DFT results

crystal  symmetry  system  theory  remark  result
In$_8$PAs$_3$Sb$_4$  Cm  Te atom occupying a Sb lattice site (site 2 of 4), on 1 of 12 sublattice sites  r2SCAN  doubtful  substitutional energy -0.10 eV
MgAg₂SiTe₄  I4̄2m  -  optB88-vdW  -  m$_e$* 0.08 m0
AgCsC$_2$  P4$_2$/mmc  neutral interstitial H, simulation box of 32 atoms  r2SCAN  -  net μ$_{spin}$ per cell 1 μ_B; largest atomic spin magnetic moment 0.222 μ_B
ScYSb$_2$(11$\bar{2}$0)  P$\bar{3}$m1  thickness t = 12.6 Å  r2SCAN+SOC  -  electron work function 4.22 eV
Sc$_4$Pb$_2$BaO$_9$  R$\bar{3}$m  -  PBEsol  -  atomic volume 13.9 A^3/atom
NpS$_2$(001)  P4/nmm  thickness t = 22.4 Å  r2SCAN  -  near-Fermi-level density of states (DOS, window half-width ≈ 0.2 eV) 0.663 states/eV per atom; spin polarization P close to the Fermi level 72.09 %; largest atomic spin magnetic moment 3.594 μ_B
SnMgP  -  (10$\bar{1}$1) slab, ~8 Å thick, indexed on the ordered crystal's axes, outermost Sn replaced by Ge  PBEsol  -  average distance from each atom to its closest neighbor 2.408 Å; vertical distance between the top and bottom atoms 6.296 Å; minimum distance d$_{min}$ from a substitution site to any atom in the rest of the slab 2.267 Å
K4SnPbSe2Te2  Pm  -  r2SCAN  -  atomic volume 40.5 A^3/atom